DFT results

* AgV2O6(110) in P-1, film thickness 9.9 Å: PBEsol net magnetization 0.11 μ_B/atom
* AgCuF3 in Pnma, (100) surface, 11.1 Å film: HISS (remark: doubtful) net magnetization 0.20 μ_B/atom
* Mn3B4(100) in Immm, film thickness 4.4 Å: HSE03 net magnetization 1.48 μ_B/atom
* VScO3 in Pnma: optB88-vdW net magnetization 0.40 μ_B/atom